First-principles data

BaLaAuS3 (space group No. 63) was studied in DFT (PBEsol), where its lowest optical-branch frequency at the BZ center (negative for an imaginary mode) equals 33.51 cm-1, its average ε∞ equals 7.333 and its n∞ (orientational average) equals 2.708.
K3As (space group No. 194) was studied in PET-OMAD-S (machine-learned potential), where its Hill shear modulus equals 6.55 GPa, its Young's modulus (Voigt–Reuss–Hill average) equals 16.89 GPa, its elastic stiffness c11 equals 23.63 GPa, its elastic stiffness c12 equals 11.95 GPa, its elastic stiffness c13 equals 4.71 GPa and its elastic stiffness c33 equals 30.29 GPa.
Within DFT (PBEsol), Rb2ThAu2Te4 (space group No. 12) is found to have a volume per atom of 34.5 Å³/atom.
Within SevenNet-l3i5 (machine-learned potential), ordered RbNa0.5Li0.5Se (space group No. 115) is found to have a lowest optical-branch frequency at the BZ center (negative for an imaginary mode) of 55.22 cm-1.